First-principles data

With HSEsol, we obtain for cubic Ba2TbSbO6 (1 1 0) [Fm-3m, no. 225] (8.9 Å film) a magnetization M of 0.60 Bohr magnetons per atom.